DFT results

We ran r2SCAN+rVV10 on the (101̄0) surface plane of trigonal ZrS₂ (zirconium disulfide) [P3̄m1, trigonal] (1T polytype, 15.9 Å slab, with a stepped cut in a cell of 3.68 × 11.71 Å) (remark: may be a surface state) and found that its ionization potential (IP) of the highest occupied state is 7.02 eV.